Computed values

We ran r2SCAN meta-GGA on substitutional Gd in C (carbon) [Fd-3m] (neutral, 1 unpaired electron) (remark: the force constants are rough; its structure depends on the supercell's size) and found that its smallest eigenvalue of the on-site force-constant matrix of Gd is 22.7 eV/Å², its intermediate principal value of the onsite force-constant tensor Φ_ii of the gadolinium atom is 39.3 eV/Å² and its Gd self-force constant along the stiffest principal axis is 52.2 eV/Å².